Relaxed structures from a DFT study of Sc on Al's site next to Si on Al's site in AlN (P63mc)

They can include metastable forms, forms that only their symmetry keeps from distorting, and reference structures, such as a clean host or a free molecule. Many lattices were held, and may come from another functional. Learned potentials proposed many of the starting structures, and made any amorphous part.

A supercell with the defect (34 Al, 36 N, 1 Sc and 1 Si atoms, charge +1), relaxed in r2SCAN:
72
Lattice="-7.7678 -2.6908 -4.9789 7.7678 2.6908 -4.9789 4.6607 -8.0725 4.9789" pbc="T T T"
N 1.569 -0.888 -8.073
N -1.566 -0.905 -7.987
Al 0.036 -1.817 -7.492
N -1.56 -4.452 -5.565
N 1.57 -4.515 -5.57
N 4.663 -4.481 -5.576
N 0.138 -1.865 -5.616
N -3.352 -1.825 -5.588
N 3.138 -1.8 -5.569
N 4.65 0.897 -5.558
Sc -1.554 -0.9 -5.053
Al 1.55 -6.29 -4.98
Al 4.648 -6.252 -4.969
Al -3.154 -3.627 -4.973
Al 0.035 -3.612 -4.977
Al 3.107 -3.593 -4.982
Al 1.6 -0.901 -4.979
Al 4.675 -0.909 -4.98
Al 6.209 1.793 -4.958
N -4.665 -6.282 -3.081
N -1.547 -6.277 -3.075
N 1.53 -6.283 -3.082
N 4.669 -6.266 -3.088
N -3.109 -3.587 -3.081
N 0.002 -3.58 -3.078
N 3.103 -3.596 -3.082
N 6.214 -3.584 -3.084
N 1.555 -0.887 -3.068
N 4.658 -0.905 -3.081
N 7.771 -0.912 -3.089
N -1.556 -0.896 -2.988
Al -3.109 -7.169 -2.494
Al -0.008 -7.19 -2.507
Al 6.194 -7.185 -2.499
Al 3.104 -7.137 -2.511
Al -4.658 -4.493 -2.484
Al -1.548 -4.482 -2.495
Al 1.548 -4.487 -2.492
Al 4.659 -4.474 -2.483
Al 7.763 -4.47 -2.506
Al -3.103 -1.808 -2.475
Al 0.007 -1.796 -2.464
Al 3.104 -1.807 -2.493
Al 6.216 -1.787 -2.49
Al 9.322 -1.799 -2.487
Al 4.605 0.882 -2.526
N -1.51 -9.811 -0.562
N -0.006 -7.293 -0.557
N 6.218 -7.172 -0.607
N 3.112 -7.026 -0.636
N -1.538 -4.498 -0.595
N 1.529 -4.488 -0.595
N 4.674 -4.453 -0.587
N 7.765 -4.491 -0.614
N 10.887 -4.487 -0.559
N 0.002 -1.779 -0.561
N 3.084 -1.821 -0.597
Si -0.049 -8.987 0.004
Al -1.57 -6.282 0.006
Al 1.552 -6.258 0.009
Al 7.758 -6.274 -0.008
Al 4.679 -6.235 -0.002
Al -0.001 -3.586 0.002
Al 3.094 -3.604 -0.001
Al 6.221 -3.569 -0.003
Al 1.564 -0.904 0.003
N -0.008 -8.973 1.791
N 1.554 -6.288 1.898
N 4.66 -6.277 1.906
N 7.746 -6.272 1.874
Al 3.108 -7.169 2.517
Al 6.211 -7.167 2.472

A supercell with the defect (34 Al, 36 N, 1 Sc and 1 Si atoms, charge +1), relaxed in HSE06:
72
Lattice="-7.7678 -2.6908 -4.9789 7.7678 2.6908 -4.9789 4.6607 -8.0725 4.9789" pbc="T T T"
N 1.569 -0.888 -8.072
N -1.566 -0.905 -7.986
Al 0.036 -1.818 -7.492
N -1.56 -4.451 -5.565
N 1.57 -4.515 -5.57
N 4.664 -4.481 -5.576
N 0.135 -1.864 -5.615
N -3.35 -1.822 -5.586
N 3.138 -1.8 -5.568
N 4.65 0.897 -5.557
Sc -1.554 -0.899 -5.052
Al 1.55 -6.29 -4.98
Al 4.648 -6.251 -4.969
Al -3.156 -3.627 -4.973
Al 0.035 -3.612 -4.977
Al 3.107 -3.593 -4.982
Al 1.6 -0.902 -4.98
Al 4.675 -0.909 -4.98
Al 6.209 1.793 -4.958
N -4.665 -6.282 -3.081
N -1.546 -6.277 -3.075
N 1.529 -6.283 -3.081
N 4.669 -6.265 -3.088
N -3.109 -3.587 -3.081
N 0.002 -3.58 -3.077
N 3.103 -3.596 -3.082
N 6.214 -3.584 -3.084
N 1.555 -0.887 -3.068
N 4.658 -0.905 -3.08
N 7.771 -0.912 -3.089
N -1.557 -0.896 -2.991
Al -3.109 -7.169 -2.495
Al -0.008 -7.19 -2.506
Al 6.194 -7.184 -2.5
Al 3.103 -7.136 -2.512
Al -4.658 -4.493 -2.484
Al -1.547 -4.482 -2.495
Al 1.548 -4.487 -2.492
Al 4.659 -4.474 -2.483
Al 7.764 -4.47 -2.507
Al -3.103 -1.808 -2.475
Al 0.007 -1.796 -2.464
Al 3.103 -1.807 -2.494
Al 6.216 -1.787 -2.49
Al 9.323 -1.8 -2.487
Al 4.604 0.882 -2.527
N -1.508 -9.81 -0.56
N -0.006 -7.296 -0.556
N 6.218 -7.172 -0.607
N 3.112 -7.029 -0.634
N -1.538 -4.498 -0.595
N 1.529 -4.488 -0.594
N 4.674 -4.452 -0.587
N 7.765 -4.491 -0.615
N 10.887 -4.488 -0.558
N 0.001 -1.778 -0.56
N 3.084 -1.821 -0.597
Si -0.05 -8.987 0.003
Al -1.57 -6.283 0.005
Al 1.553 -6.258 0.008
Al 7.758 -6.274 -0.008
Al 4.679 -6.234 -0.003
Al -0.001 -3.586 0.001
Al 3.094 -3.604 -0.002
Al 6.221 -3.569 -0.004
Al 1.564 -0.904 0.003
N -0.008 -8.973 1.788
N 1.554 -6.288 1.898
N 4.66 -6.278 1.907
N 7.746 -6.272 1.874
Al 3.108 -7.169 2.518
Al 6.212 -7.167 2.472

A supercell with the defect (34 Al, 36 N, 1 Sc and 1 Si atoms, charge +1), relaxed in PBEsol:
72
Lattice="-7.7678 -2.6908 -4.9789 7.7678 2.6908 -4.9789 4.6607 -8.0725 4.9789" pbc="T T T"
N 1.569 -0.888 -8.072
N -1.565 -0.905 -7.989
Al 0.034 -1.816 -7.493
N -1.559 -4.452 -5.565
N 1.569 -4.515 -5.57
N 4.664 -4.481 -5.577
N 0.13 -1.86 -5.613
N -3.345 -1.822 -5.586
N 3.137 -1.8 -5.568
N 4.651 0.898 -5.558
Sc -1.555 -0.901 -5.052
Al 1.55 -6.291 -4.98
Al 4.648 -6.252 -4.971
Al -3.152 -3.626 -4.973
Al 0.033 -3.611 -4.976
Al 3.107 -3.593 -4.983
Al 1.599 -0.899 -4.978
Al 4.675 -0.908 -4.981
Al 6.209 1.792 -4.958
N -4.666 -6.282 -3.081
N -1.547 -6.277 -3.075
N 1.53 -6.283 -3.08
N 4.67 -6.266 -3.087
N -3.11 -3.588 -3.081
N 0.002 -3.581 -3.077
N 3.103 -3.596 -3.082
N 6.214 -3.584 -3.083
N 1.555 -0.887 -3.067
N 4.659 -0.905 -3.08
N 7.771 -0.911 -3.089
N -1.557 -0.896 -2.999
Al -3.109 -7.168 -2.496
Al -0.008 -7.189 -2.504
Al 6.195 -7.184 -2.499
Al 3.104 -7.14 -2.512
Al -4.659 -4.493 -2.485
Al -1.548 -4.481 -2.496
Al 1.548 -4.487 -2.493
Al 4.659 -4.475 -2.483
Al 7.763 -4.471 -2.505
Al -3.105 -1.807 -2.478
Al 0.006 -1.796 -2.468
Al 3.104 -1.807 -2.494
Al 6.217 -1.788 -2.49
Al 9.322 -1.8 -2.487
Al 4.608 0.882 -2.526
N -1.51 -9.811 -0.561
N -0.006 -7.292 -0.556
N 6.219 -7.172 -0.606
N 3.113 -7.035 -0.632
N -1.538 -4.497 -0.595
N 1.529 -4.489 -0.595
N 4.674 -4.454 -0.586
N 7.764 -4.491 -0.613
N 10.887 -4.489 -0.56
N 0.001 -1.777 -0.562
N 3.085 -1.821 -0.598
Si -0.048 -8.985 0.004
Al -1.57 -6.282 0.005
Al 1.551 -6.261 0.009
Al 7.759 -6.273 -0.006
Al 4.68 -6.237 -0.001
Al -0.001 -3.584 0
Al 3.094 -3.605 -0.002
Al 6.222 -3.569 -0.003
Al 1.564 -0.902 0.001
N -0.008 -8.973 1.792
N 1.553 -6.288 1.899
N 4.66 -6.278 1.907
N 7.747 -6.272 1.877
Al 3.108 -7.169 2.514
Al 6.212 -7.167 2.474

A supercell with the defect (34 Al, 36 N, 1 Sc and 1 Si atoms, charge +1), relaxed in RPBE:
72
Lattice="-7.7678 -2.6908 -4.9789 7.7678 2.6908 -4.9789 4.6607 -8.0725 4.9789" pbc="T T T"
N 1.57 -0.887 -8.073
N -1.565 -0.905 -7.988
Al 0.036 -1.816 -7.494
N -1.559 -4.45 -5.565
N 1.57 -4.516 -5.57
N 4.664 -4.48 -5.577
N 0.136 -1.863 -5.615
N -3.348 -1.825 -5.588
N 3.139 -1.8 -5.568
N 4.65 0.897 -5.556
Sc -1.554 -0.901 -5.051
Al 1.55 -6.292 -4.98
Al 4.647 -6.251 -4.971
Al -3.154 -3.627 -4.974
Al 0.035 -3.612 -4.977
Al 3.107 -3.593 -4.983
Al 1.601 -0.9 -4.979
Al 4.676 -0.909 -4.981
Al 6.208 1.792 -4.957
N -4.666 -6.282 -3.081
N -1.547 -6.276 -3.075
N 1.529 -6.283 -3.081
N 4.67 -6.265 -3.087
N -3.109 -3.587 -3.081
N 0.002 -3.58 -3.077
N 3.103 -3.597 -3.082
N 6.214 -3.584 -3.083
N 1.554 -0.887 -3.067
N 4.659 -0.906 -3.08
N 7.771 -0.912 -3.089
N -1.557 -0.896 -2.99
Al -3.109 -7.168 -2.496
Al -0.008 -7.189 -2.504
Al 6.195 -7.184 -2.499
Al 3.104 -7.138 -2.513
Al -4.659 -4.493 -2.485
Al -1.548 -4.481 -2.496
Al 1.548 -4.487 -2.493
Al 4.659 -4.474 -2.483
Al 7.763 -4.471 -2.506
Al -3.105 -1.807 -2.475
Al 0.007 -1.796 -2.465
Al 3.104 -1.807 -2.495
Al 6.217 -1.788 -2.49
Al 9.322 -1.8 -2.488
Al 4.607 0.882 -2.528
N -1.512 -9.812 -0.562
N -0.005 -7.291 -0.556
N 6.218 -7.172 -0.606
N 3.113 -7.029 -0.634
N -1.537 -4.498 -0.596
N 1.528 -4.488 -0.595
N 4.675 -4.452 -0.586
N 7.764 -4.491 -0.614
N 10.887 -4.488 -0.558
N 0.001 -1.778 -0.56
N 3.084 -1.822 -0.598
Si -0.05 -8.986 0.004
Al -1.569 -6.282 0.004
Al 1.55 -6.259 0.008
Al 7.758 -6.273 -0.007
Al 4.68 -6.235 -0.002
Al -0.001 -3.584 0
Al 3.093 -3.605 -0.002
Al 6.222 -3.567 -0.003
Al 1.564 -0.903 0.001
N -0.008 -8.973 1.794
N 1.554 -6.288 1.899
N 4.659 -6.278 1.907
N 7.745 -6.271 1.876
Al 3.108 -7.169 2.517
Al 6.211 -7.167 2.473
